r2SCAN predicts that VFe2Cu (#119) (on the lattice of VCuPd2) (remark: doubtful) has a lowest optical phonon at the zone centre (negative if imaginary) of 140.6 cm⁻¹.

PBEsol predicts that Zn2GaAl (#12) (at 4 GPa) has a lowest optical phonon at the zone centre (negative if imaginary) of 75.94 cm⁻¹.

MACE-MPA-0 (machine-learned potential) predicts that TiAgF6 (#2) (+1.5% biaxial strain in the (001) plane) has a lowest optical phonon at the zone centre (negative if imaginary) of 37.85 cm⁻¹.

PBEsol gives ZnTe (-0.8% uniaxial strain along [111]) a lowest optical phonon at the zone centre (negative if imaginary) of 182.9 cm⁻¹.

MACE-MPA-0+D3(BJ) (machine-learned potential) gives SnGeHfO6 (#149) a lowest optical phonon at the zone centre (negative if imaginary) of 88.04 cm⁻¹.

EAM (force field) predicts that L12 Pt3Ag (#221) (+1.6% uniaxial strain along [001], other dimensions held) has a lowest optical phonon at the zone centre (negative if imaginary) of 91.14 cm⁻¹.

MACE-MPA-0 (machine-learned potential) gives Ga5In3N6As2 (#156) a lowest optical phonon at the zone centre (negative if imaginary) of 13.59 cm⁻¹.

HSE06 gives KGaS2 (#140) a lowest optical phonon at the zone centre (negative if imaginary) of 76.77 cm⁻¹.

r2SCAN predicts that MgCdZnSe3 (#186) has a lowest optical phonon at the zone centre (negative if imaginary) of 23.09 cm⁻¹, a mean lattice thermal conductivity at 300 K of 5.929 W/(m K), a lattice thermal conductivity across the c axis at 300 K of 6.751 W/(m K), a lattice thermal conductivity along the c axis at 300 K of 4.285 W/(m K) and a mean lattice thermal conductivity at 300 K with a single isotope of each element of 6.146 W/(m K).

PBEsol gives CoNiCu (Imm2) a lowest optical phonon at the zone centre (negative if imaginary) of 173.6 cm⁻¹.

r2SCAN predicts that CsMgZn3As3 (#25) (on the lattice of CsCdZn3As3) has a lowest optical phonon at the zone centre (negative if imaginary) of 41.69 cm⁻¹.

PBEsol gives Te2SeSO8 (#8) (+2% biaxial strain in the (010) plane) a lowest optical phonon at the zone centre (negative if imaginary) of -56.48 cm⁻¹, a mean electronic relative permittivity of 4.608 and a long-wavelength refractive index (mean over directions) of 2.147.